DFT results

Ga3 Pd1 Sc4 [P4/mmm, tetragonal], (110)-oriented surface, 4.7 Å thick layer
functional: HSE12
remark: doubtful: it includes the strain energy of another functional's geometry
specific surface energy: 1.33 J/m^2

MgZn2WN4 [I-42m], (100) surface, 11.7 Å film
functional: r2SCAN+rVV10+SOC
remark: doubtful: it includes the strain energy of another functional's geometry
specific surface energy: 2.54 J/m^2

Hg1 S1 [Pmmn, orthorhombic], (100)-oriented surface, 6.3 Å thick layer
functional: SCAN+rVV10
remark: doubtful: it includes the strain energy of another functional's geometry
specific surface energy: 0.31 J/m^2

RbSbO2 [C2/c], (001) surface, 7.0 Å film
functional: HSE12s+SOC
remark: doubtful: it includes the strain energy of another functional's geometry
specific surface energy: 0.28 J/m^2